First-principles data

Calculations on gaseous TaS2⁻ (singlet, anion of: tantalum disulfide) with ωB97X-D3(BJ) yield a center-to-ligand Ta-S separation of 2.187 Å and a S–Ta–S angle of 122 deg.